Computed values

r²SCAN+U+rVV10 and HSE06 predicts that Fe3(SO4)2(OH)5·2H2O (space group P1) has a highest polar LO phonon frequency of 3718 cm-1. r²SCAN and r²SCAN+rVV10 predicts that alpha-zirconium nitride iodide has a highest polar LO phonon frequency of 670 cm-1. r²SCAN and HSE06 gives copper hydrogen selenite (space group P2₁/c) a highest polar LO phonon frequency of 3160 cm-1. r²SCAN and r²SCAN+rVV10 predicts that Sb2TeS2 (space group C2/m) has a highest polar LO phonon frequency of 321 cm-1. r2SCAN gives Tl₃BS₃ (space group P2₁/m) a highest polar LO phonon frequency of 837 cm-1. r2SCAN predicts that K2BiF5 (space group Pnma) has a highest polar LO phonon frequency of 442 cm-1. r2SCAN predicts that Nb₂Ir₂InSb (niobium iridium indium antimonide) (space group I4̄2d) has a highest polar LO phonon frequency of 245 cm-1. r²SCAN and HSE06 gives wurtzite-stannite Cu₂MnSiSe₄ a highest polar LO phonon frequency of 425 cm-1. r²SCAN+U and HSE06 gives SrV4O10 (space group P-1) a highest polar LO phonon frequency of 1036 cm-1. r²SCAN+U and HSE06 predicts that iron(III) titanate (space group C2/c) has a highest polar LO phonon frequency of 793 cm-1. r²SCAN+U and HSE06 predicts that CoSnTeO₆ (space group P3̄1c) has a highest polar LO phonon frequency of 718 cm-1. r²SCAN and r²SCAN+rVV10 predicts that BaAu₂GeSe₂S₂ (space group C2) has a highest polar LO phonon frequency of 379 cm-1.